r2SCAN gives the (100) facet of cesium magnesium tin phosphide Cs2Mg3SnP4 in Cm (remark: may be polar) an E_surf of 0.4 J/m2.
r2SCAN predicts that the (11-20) facet of zirconium titanium oxide Zr6Ti12O in R-3m has an E_surf of 1.9 J/m2.
r2SCAN gives the (105) facet of CaBi2Ta2O9 (calcium bismuth tantalate) in I4/mmm (remark: perhaps lowered by a distortion) an E_surf of 1.1 J/m2.
r2SCAN gives the (001) facet of sodium calcium tantalum oxide Na2Ca2Ta3O10 in I4/mmm an E_surf of 0.5 J/m2.
r2SCAN predicts that the (101) facet of Mg3TeSe2 in Cc has an E_surf of 0.5 J/m2.
PBEsol predicts that the (010) facet of VSb3O7 in P-1 has an E_surf of 0.3 J/m2.
r2SCAN gives the (11-20) facet of intermetallic AuPb in P63/mmc an E_surf of 0.6 J/m2.
r2SCAN gives the (101) facet of intermetallic Tc7Ni9 in I4/mmm an E_surf of 2.6 J/m2.
r2SCAN gives the (111) facet of yttrium germanide Y11Ge10 in I4/mmm an E_surf of 1.2 J/m2.
r2SCAN+rVV10 predicts that the (11-3) surface of Ba2Ag2Sn in C2/c has an E_surf of 0.7 J/m2.
r2SCAN gives the (101) surface of SrMg4Ni in Pmma (no spin) an E_surf of 0.7 J/m2.
r2SCAN predicts that the (001) facet of barium bismuth oxide Ba10Bi4O3 in I4/mmm has an E_surf of 0.3 J/m2.
r2SCAN predicts that the (111) surface of BaCa2UN4 in Fmm2 has an E_surf of 0.7 J/m2.
r2SCAN gives the (01-18) facet of intermetallic ErNi3Al9 in R32 (non-spin-polarized) an E_surf of 1.8 J/m2.
r2SCAN predicts that the (331) facet of antifluorite magnesium stannide in Fm-3m has an E_surf of 0.7 J/m2.
r2SCAN gives the (111) surface of Gd2RhIr in Fm-3m an E_surf of 1.4 J/m2.
PBEsol gives the (001) facet of intermetallic Sc2CoCuSn2 in Pmc21 (non-spin-polarized) an E_surf of 1.4 J/m2.
r2SCAN+D4 gives the (103) facet of HfGeTe3 in Pnma an E_surf of 0.2 J/m2.
r2SCAN predicts that the (01-11) facet of intermetallic Cu2Al3 in P-3m1 has an E_surf of 1.2 J/m2.
r2SCAN+rVV10 gives the (201) facet of GeSiSe3 in C2/m an E_surf of 0.2 J/m2.
r2SCAN predicts that the (301) surface of GeSb12O20 in I23 has an E_surf of 0.4 J/m2.
r2SCAN gives the (104) facet of thorium iridium silicide ThIr2Si2 in P4/nmm an E_surf of 1.9 J/m2.
r2SCAN+rVV10 predicts that the (111) surface of Pt2ZnGa in Fm-3m (remark: perhaps lowered by a distortion) has an E_surf of 1.5 J/m2.
r2SCAN+U+rVV10 gives the (121) facet of CaMnO3 (calcium manganite) in Pnma an E_surf of 1.6 J/m2.